First-principles data

At the r²SCAN+rVV10 level, La5MgTe8 [I-4] shows an average Bader volume of La of 23.2 Å^3, an average Bader volume of Mg of 8.3 Å^3 and an average Bader volume of Te of 40.2 Å^3.